Calculated properties

Crystal & Symmetry & Theory & Result \\
\hline
Mn2S3 & R-3c & DFT-HSE06 & net spin moment 0.00 μB/atom \\
rhombohedral AgSmSe2 & #166 & DFT-PBEsol & DOS near EF (about ±0.2 eV) 2.528 states/eV per atom; ⟨vF⟩ 0.605 10⁵ m/s; spin polarization near the Fermi level 93.13 %; maximum local spin moment 5.266 Bohr magnetons \\